Calculations on inverse spinel nickel aluminum oxide (No. 74) with r2SCAN+U yield a CBM effective mass of 4.99 m_0.
With r2SCAN+rVV10, we obtain for SrSnS3 (No. 62) a CBM effective mass of 0.65 m_0.
With r2SCAN+rVV10, we obtain for Si3AsP2Cl3 (No. 157) a CBM effective mass of 0.33 m_0.
Calculations on ZnGe2As2S2 (P-3m1) with HSE06 with spin-orbit coupling where it matters yield a CBM effective mass of 0.30 m_0.
With r²SCAN, we obtain for lutetium orthoarsenate (LuAsO4) (No. 88) a CBM effective mass of 0.44 m_0.
With r²SCAN, we obtain for CuHgSi3As5 (P1) a CBM effective mass of 0.14 m_0.
Calculations on cuprous sulfate (Cu2SO4) (No. 70) with r2SCAN+D4 yield a CBM effective mass of 0.85 m_0.
With r2SCAN+rVV10, we obtain for CsAg3S2 (No. 12) a CBM effective mass of 0.29 m_0.
Calculations on PdIBr (Pc) with r2SCAN+rVV10 yield a CBM effective mass of 0.50 m_0.
Calculations on K2LuScS4 (No. 164) with r²SCAN yield a CBM effective mass of 1.02 m_0.
Calculations on Cd2SiO4 (I-42m) with r²SCAN yield a CBM effective mass of 0.36 m_0.
Calculations on Li3AuS2 (Ibam) with r2SCAN+D4 yield a CBM effective mass of 0.43 m_0.
Calculations on Bi3SI3 (No. 11) with r2SCAN+rVV10 yield a CBM effective mass of 0.29 m_0.
Calculations on Ba4Hf3PoO12 (No. 127) with r²SCAN yield a CBM effective mass of 0.53 m_0.
Calculations on YCuS2 (No. 156) with r²SCAN yield a CBM effective mass of 0.83 m_0.
With r²SCAN, we obtain for Ca2CdWO6 (No. 14) a CBM effective mass of 1.17 m_0.
Calculations on SrAg2GeSe4 (No. 23) with r2SCAN+rVV10 yield a CBM effective mass of 0.40 m_0.
Calculations on Pb2IBr2Cl (No. 26) with r2SCAN+rVV10 yield a CBM effective mass of 0.61 m_0.
With r²SCAN, we obtain for Hf2N2S (P-3m1) a CBM effective mass of 0.45 m_0.
Calculations on SrMg5Sb2As2 (No. 164) with r2SCAN, without spin-orbit coupling yield a CBM effective mass of 0.37 m_0.
With r²SCAN, we obtain for Na2FeAgAs2 (P-4m2) a CBM effective mass of 2.53 m_0.
Calculations on AuCrS2 (No. 166) with r²SCAN yield a CBM effective mass of 0.65 m_0.
Calculations on BaHfN2 (No. 129) with r²SCAN yield a CBM effective mass of 0.34 m_0.
Calculations on NaPb2LaSe4 (I4/mmm) with r²SCAN yield a CBM effective mass of 0.19 m_0.